DFT results

W(110) with one threefold-site O atom per two top-layer W atoms (2×1 periodicity), surface W atom (bonded to 2 O and 10 W, and to C of the adsorbate; 1.1 Å below the adsorbate-free surface's top heavy atom) beside the adsorbed product of the step InMe3 → InMe2* + Me*, surface concentration Γ = 0.88 nm⁻²; PBEsol ΔSCF on r²SCAN+rVV10 geometries (remark: its lab check passed, but had no case like this; the product may have lower forms); W 4f7/2 core-level binding energy (CLBE, Fermi-level reference, aligned to one measured peak): 31.84 eV; W 4f7/2 binding energy shift relative to the substrate peak: 0.44 eV